1. LiRbO (11$\bar{2}$0) surface (P6$_{3}$/mmc), 3.4 Å film: HSE06@PBE electron affinity 0.87 eV
2. WNbTe₃S, two-dimensional (2D) nanosheet: r2SCAN+rVV10 (remark: doubtful: it includes the strain energy of another functional's geometry) energy of mixing from W2Te3S and Nb2Te3S as such sheets 31.35 meV/atom
3. NbTiSi$_{4}$ (110) surface (F222), 8.3 Å film: DFT (PBE) (remark: doubtful: it includes the strain energy of another functional's geometry) surface energy 2.45 J/m²
4. InGa3Al2P6 (P1), neutral P interstitial, 24-atom cell, from the pure elements: PBEsol+D3 (remark: doubtful: it includes the strain energy of another functional's geometry) formation energy 2.77 eV